DFT results

Compound, System, Theory, Remark, Share of sites whose stable charge is +2 [%]
O-site vacancy in 9:1 In:Sn amorphous oxide (cation atomic ratio), "20 sampled sites that can trap electrons, Fermi level at the conduction band minimum", r2SCAN meta-GGA, a learned potential made the glass; not checked against measurements, 100